Computed values

Task: estimate the r²SCAN result for ScRh2Te4 [C2/m].
Answer: net magnetic moment μ 0.00 μB per atom

Q: What does r²SCAN give for tetragonal HfTaAl₆ [P4/mmm]?
A: The net magnetic moment μ is 0.00 μB per atom.

Task: estimate the r²SCAN result for monoclinic lithium metahafnate [C2/m].
Answer: net magnetic moment μ 0.00 μB per atom

Task: estimate the r²SCAN result for orthorhombic CsBaBiF₆ [Cmcm].
Answer: net magnetic moment μ 0.00 μB per atom